Calculated properties

A neutral H interstitial in WMoN2 (Pmm2) (32-atom cell, from the pure elements) was studied in PBEsol (remark: doubtful: it includes the strain energy of another functional's geometry), where its energy of formation equals 1.32 eV.